First-principles data

DFT-HSE06 gives La2CuTiO6 (P21/m, No. 11) a largest site-resolved magnetic moment of 0.70 μ_B, a saturation magnetic polarisation J_s of 0.00 T and a ferromagnetic stabilization energy relative to the lowest competing magnetic order of -100 meV per magnetic atom. DFT-r2SCAN gives Hf12Zr3CrC16 (Im-3m) a largest site-resolved magnetic moment of 2.28 μ_B, a saturation magnetic polarisation J_s of 0.00 T, an abs(P(E_F)) of 0.00 % and a ferromagnetic stabilization energy relative to the lowest competing magnetic order of -8 meV per magnetic atom. r2SCAN+U+rVV10 gives CsFe12Si16O48 (P1, No. 1) a largest site-resolved magnetic moment of 3.96 μ_B, a saturation magnetic polarisation J_s of 0.01 T and a ferromagnetic stabilization energy relative to the lowest competing magnetic order of -38 meV per magnetic atom. r2SCAN+rVV10 gives LiFeSe2 (I-42d, No. 122) a largest site-resolved magnetic moment of 3.48 μ_B, a saturation magnetic polarisation J_s of 0.00 T and a ferromagnetic stabilization energy relative to the lowest competing magnetic order of -456 meV per magnetic atom. HSEsol predicts that MnAs2O4 (P42/mbc, No. 135) has a largest site-resolved magnetic moment of 4.14 μ_B, a saturation magnetic polarisation J_s of 0.00 T and a ferromagnetic stabilization energy relative to the lowest competing magnetic order of -71 meV per magnetic atom. r2SCAN+rVV10 gives K4Mg2OsTaO6F6 (P3m1) a largest site-resolved magnetic moment of 0.77 μ_B and a saturation magnetic polarisation J_s of 0.00 T. r2SCAN+U+rVV10 predicts that Ni3SnO5 (Pc) has a largest site-resolved magnetic moment of 1.67 μ_B, a saturation magnetic polarisation J_s of 0.00 T and a ferromagnetic stabilization energy relative to the lowest competing magnetic order of -94 meV per magnetic atom. r2SCAN+rVV10 predicts that BiCuVO6 (P1, No. 1) has a largest site-resolved magnetic moment of 0.58 μ_B, a saturation magnetic polarisation J_s of 0.00 T and a ferromagnetic stabilization energy relative to the lowest competing magnetic order of -14 meV per magnetic atom. DFT-r2SCAN gives Sr7LaGe2V6O24 (R-3m, No. 166) a largest site-resolved magnetic moment of 0.93 μ_B, a saturation magnetic polarisation J_s of 0.18 T, an abs(P(E_F)) of 100 % and a ferromagnetic stabilization energy relative to the lowest competing magnetic order of 8.7 meV per magnetic atom. DFT-r2SCAN predicts that Mn3InAl5 (P4/nmm, No. 129) (remark: the magnetic order is undecided) has a largest site-resolved magnetic moment of 3.36 μ_B, a saturation magnetic polarisation J_s of 0.25 T, an abs(P(E_F)) of 34 % and a ferromagnetic stabilization energy relative to the lowest competing magnetic order of -70 meV per magnetic atom. r2SCAN+U predicts that Fe3TiO6 (Cm, No. 8) (remark: the magnetic order is undecided) has a largest site-resolved magnetic moment of 3.79 μ_B, a saturation magnetic polarisation J_s of 0.07 T and a ferromagnetic stabilization energy relative to the lowest competing magnetic order of -184 meV per magnetic atom. DFT-r2SCAN gives Cr3SnS3 (Cm, No. 8) a largest site-resolved magnetic moment of 3.41 μ_B, a saturation magnetic polarisation J_s of 0.00 T, an abs(P(E_F)) of 0.00 % and a ferromagnetic stabilization energy relative to the lowest competing magnetic order of -97 meV per magnetic atom. DFT-r2SCAN predicts that ScFeIr2 (Fm-3m, No. 225) has a largest site-resolved magnetic moment of 3.56 μ_B, a saturation magnetic polarisation J_s of 0.92 T, an abs(P(E_F)) of 35 % and a ferromagnetic stabilization energy relative to the lowest competing magnetic order of 122.1 meV per magnetic atom. DFT-r2SCAN predicts that Ag2IrWO6 (R-3) has a largest site-resolved magnetic moment of 0.40 μ_B, a saturation magnetic polarisation J_s of 0.10 T, an abs(P(E_F)) of 87 % and a ferromagnetic stabilization energy relative to the lowest competing magnetic order of 21 meV per magnetic atom. r2SCAN+rVV10 gives RbNaCrSe2 (P21/m) a largest site-resolved magnetic moment of 3.50 μ_B, a saturation magnetic polarisation J_s of 0.00 T and a ferromagnetic stabilization energy relative to the lowest competing magnetic order of -10 meV per magnetic atom. DFT-r2SCAN gives B2 ScCo a largest site-resolved magnetic moment of 1.18 μ_B, a saturation magnetic polarisation J_s of 0.00 T and an abs(P(E_F)) of 0.00 %. r2SCAN+U+rVV10 predicts that NiCoO3 (R3c, No. 161) has a largest site-resolved magnetic moment of 1.17 μ_B, a saturation magnetic polarisation J_s of 0.27 T, an abs(P(E_F)) of 100 % and a ferromagnetic stabilization energy relative to the lowest competing magnetic order of 394.2 meV per magnetic atom. DFT-r2SCAN gives Cr3Ni3Pd (P4/mmm, No. 123) a largest site-resolved magnetic moment of 2.95 μ_B, a saturation magnetic polarisation J_s of 0.07 T, an abs(P(E_F)) of 12 % and a ferromagnetic stabilization energy relative to the lowest competing magnetic order of -228 meV per magnetic atom. DFT-r2SCAN gives MnAgAs (P4/nmm) a largest site-resolved magnetic moment of 3.75 μ_B, a saturation magnetic polarisation J_s of 0.00 T, an abs(P(E_F)) of 0.00 % and a ferromagnetic stabilization energy relative to the lowest competing magnetic order of -272.6 meV per magnetic atom. r2SCAN+U predicts that Fe3MoO6 (R3, No. 146) (remark: the magnetic order is undecided) has a largest site-resolved magnetic moment of 3.95 μ_B, a saturation magnetic polarisation J_s of 0.00 T and a ferromagnetic stabilization energy relative to the lowest competing magnetic order of -207 meV per magnetic atom. DFT-r2SCAN gives Gd2Zn2O5 (Pca21, No. 29) a largest site-resolved magnetic moment of 6.83 μ_B, a saturation magnetic polarisation J_s of 0.00 T and a ferromagnetic stabilization energy relative to the lowest competing magnetic order of -4 meV per magnetic atom. DFT-r2SCAN gives VCuSi (C2/c) (remark: the magnetic order is undecided) a largest site-resolved magnetic moment of 0.76 μ_B, a saturation magnetic polarisation J_s of 0.05 T, an abs(P(E_F)) of 13 % and a ferromagnetic stabilization energy relative to the lowest competing magnetic order of 0.0 meV per magnetic atom. DFT-PBEsol gives Fe2NbSn (Fm-3m, No. 225) a largest site-resolved magnetic moment of 1.21 μ_B, a saturation magnetic polarisation J_s of 0.00 T, an abs(P(E_F)) of 0.00 % and a ferromagnetic stabilization energy relative to the lowest competing magnetic order of -48 meV per magnetic atom. r2SCAN+U predicts that La2W2O7 (I41/a, No. 88) has a largest site-resolved magnetic moment of 0.99 μ_B, a saturation magnetic polarisation J_s of 0.31 T and a ferromagnetic stabilization energy relative to the lowest competing magnetic order of 14 meV per magnetic atom. DFT-r2SCAN predicts that Na9Ni7Al12O36 (Amm2, No. 38) (remark: the magnetic order is undecided) has a largest site-resolved magnetic moment of 0.92 μ_B, a saturation magnetic polarisation J_s of 0.02 T and a ferromagnetic stabilization energy relative to the lowest competing magnetic order of 0.0 meV per magnetic atom. DFT-r2SCAN gives LaThMnCuP2O2 (P4/nmm, No. 129) a largest site-resolved magnetic moment of 3.61 μ_B, a saturation magnetic polarisation J_s of 0.00 T, an abs(P(E_F)) of 0.00 % and a ferromagnetic stabilization energy relative to the lowest competing magnetic order of -472.4 meV per magnetic atom. DFT-r2SCAN gives CrB (Cmcm) a largest site-resolved magnetic moment of 0.59 μ_B, a saturation magnetic polarisation J_s of 0.00 T, an abs(P(E_F)) of 0.00 % and a ferromagnetic stabilization energy relative to the lowest competing magnetic order of -7.7 meV per magnetic atom. DFT-r2SCAN predicts that K7Ti7SbTe13 (P1, No. 1) (remark: the magnetic order is undecided) has a largest site-resolved magnetic moment of 0.95 μ_B, a saturation magnetic polarisation J_s of 0.08 T and a ferromagnetic stabilization energy relative to the lowest competing magnetic order of 0.0 meV per magnetic atom. DFT-r2SCAN gives Mn4PbAs2 (R-3m, No. 166) a largest site-resolved magnetic moment of 4.05 μ_B, a saturation magnetic polarisation J_s of 0.00 T, an abs(P(E_F)) of 0.00 % and a ferromagnetic stabilization energy relative to the lowest competing magnetic order of -202 meV per magnetic atom. DFT-r2SCAN predicts that Sr5O3 (P4/nmm) has a largest site-resolved magnetic moment of 0.16 μ_B, a saturation magnetic polarisation J_s of 0.01 T, an abs(P(E_F)) of 5 % and a ferromagnetic stabilization energy relative to the lowest competing magnetic order of 14 meV per magnetic atom. r2SCAN+rVV10 predicts that LuMgTiH7 (P4mm, No. 99) has a largest site-resolved magnetic moment of 0.66 μ_B, a saturation magnetic polarisation J_s of 0.00 T, an abs(P(E_F)) of 0.00 % and a ferromagnetic stabilization energy relative to the lowest competing magnetic order of -73 meV per magnetic atom. DFT-r2SCAN gives FeNi3As8 (P2/m, No. 10) a largest site-resolved magnetic moment of 1.22 μ_B, a saturation magnetic polarisation J_s of 0.00 T, an abs(P(E_F)) of 0.00 % and a ferromagnetic stabilization energy relative to the lowest competing magnetic order of -30 meV per magnetic atom.